Computed values

crystal & case & method & remark & result \\
\hline
clean (0001) facet of Ru & reaction RuO4 → RuO3* + O* at a full inhibitor layer of butanethiol (bound by BuSH → C4H9S* + ½ H2; 5.7 per nm²), lateral cell area 1.57 nm², under 10 Pa of gas & transition-state theory on r²SCAN+rVV10 & not checked against measurements; each molecule is taken to wait as the bound ion; from a constrained structure, not a true saddle; the adsorbed precursor is ionized, so this holds only at about one per cell; the inhibitors move aside, over an unknown barrier; the rate leaves out the wait in a deeper state, so may be far too fast; the top may be a constrained point on the way into the layer; with estimated vibrations & Arrhenius E_a of the reaction from the adsorbed state at 250 °C 1.43 eV \\
amorphous HfO2 with 6.7 OH/nm² & reaction O-H* + HfCl4 → O-HfCl3* + HCl at a full inhibitor layer of trichloro(propyl)silane (bound by Si(nPr)Cl3 + H* → SiC3H7Cl2* + HCl; 2.5 per nm²), less one molecule per cell,, lateral cell area 1.19 nm², under 10 Pa of gas & transition-state theory on HSE06-D3(BJ)//r²SCAN+rVV10 & not checked against measurements; one patch of a glass that a learned potential made; with estimated vibrations & Arrhenius E_a of the reaction from the adsorbed state at 250 °C 0.98 eV; log10 of the forward rate constant from the adsorbed state (s⁻¹) at 250 °C 3.7; log10 of the rate constant of the reverse reaction in s⁻¹ at 250 °C 8.2; Arrhenius activation energy of the gaseous product's desorption step, 250 °C 0.23 eV; common logarithm of k_des in s⁻¹ for the volatile product at 250 °C 12.0; log10 of the reaction probability per impingement at T = 250 °C 0.0 \\
amorphous SiO2 with 4.1 OH/nm² & reaction O-H* + Al(iBu)3 → O-Al(iBu)2* + isobutane (Al(iBu)3 = triisobutylaluminium) at a full inhibitor layer of (dimethylamino)trimethylsilane (bound by SiMe3(NMe2) + H* → SiC3H9* + C2H7N; 2.8 per nm²), less one molecule per cell,, lateral cell area 1.45 nm², under 10 Pa of gas & transition-state theory on HSE06-D3(BJ)//r²SCAN+rVV10 & not checked against measurements; one patch of a glass that a learned potential made; the slab has a lower form; with estimated vibrations & Arrhenius E_a of the reaction from the adsorbed state at 250 °C 0.70 eV; log10 of the forward rate constant from the adsorbed state (s⁻¹) at 250 °C 6.3; log10 of the rate constant of the reverse reaction in s⁻¹ at 250 °C -10.3; Arrhenius activation energy of the gaseous product's desorption step, 250 °C 0.30 eV; common logarithm of k_des in s⁻¹ for the volatile product at 250 °C 12.4; log10 of the reaction probability per impingement at T = 250 °C -4.4 \\
bare TiN(100) & reaction MoO2Cl2 → MoO2Cl* + Cl* at a full inhibitor layer of 1,3-diisopropylimidazol-2-ylidene (bound by IiPr → C9H15N2* + ½ H2; 1.7 per nm²), 1.78 nm² cell, gas at 10 Pa & transition-state theory on optB88-vdW//r²SCAN+rVV10 & not checked against measurements; from a constrained structure, not a true saddle; its electronic state is in doubt; with estimated vibrations & Arrhenius E_a of the reaction from the adsorbed state at 400 °C 0.76 eV; log10 of the forward rate constant from the adsorbed state (s⁻¹) at 400 °C 7.5; log10 of the rate constant of the reverse reaction in s⁻¹ at 400 °C 10.1; log10 of the forward rate per site in s⁻¹ at 400 °C, ignoring the reverse reaction 4.2 \\
bare W(110) & reaction Si(OH)(OtBu)3 → Si(OtBu)3* + OH* (Si(OH)(OtBu)3 = tris(tert-butoxy)(hydroxy)silane) at a full inhibitor layer of butanethiol (bound by BuSH → C4H9S* + ½ H2; 6.1 per nm²), 1.48 nm² cell, gas at 10 Pa & transition-state theory on r²SCAN+rVV10 & not checked against measurements; a surface atom is drawn up, over an unknown barrier; from a constrained structure, not a true saddle; its electronic state is in doubt; with estimated vibrations & Arrhenius E_a of the reaction from the adsorbed state at 250 °C 10.03 eV; log10 of the pre-exponential factor for the reaction from the adsorbed state in s⁻¹ at 250 °C 11.5; log10 of the forward rate constant from the adsorbed state (s⁻¹) at 250 °C -85.1; log10 of the reaction probability per impingement at T = 250 °C -99.8 \\
clean (111) facet of Cu & reaction Co(iPr-amd)2 → C16H33CoN4* + H* (by C-H scission; Co(iPr-amd)2 = bis(N,N'-diisopropylacetamidinato)cobalt), lateral cell area 1.48 nm², under 10 Pa of gas & transition-state theory on r²SCAN+rVV10 & this method missed its lab check on sticking probabilities; a lower, reacted state exists; the adsorbed molecule has a nearly broken bond & Arrhenius E_a of the reaction from the adsorbed state at 250 °C 0.77 eV; log10 of the pre-exponential factor for the reaction from the adsorbed state in s⁻¹ at 250 °C 13.5; log10 of the forward rate constant from the adsorbed state (s⁻¹) at 250 °C 6.1 \\